Computed values

## amorphous InGaZnO4 of low density (5.53 g/cm³), Ga atom (bonded to 5 O; 3.87 Å from the defect) at an O vacancy holding one H (charge +1; as H on metal; the missing O was bonded to 2 In and 1 Ga; nearest metals In at 2.0 Å, In at 2.2 Å, Ga at 2.9 Å, Ga at 3.1 Å and Zn at 3.2 Å)
LAK on r2SCAN geometries results
remark: such values missed their lab check; a learned potential made the glass
C_Q(⁷¹Ga): 23.3 MHz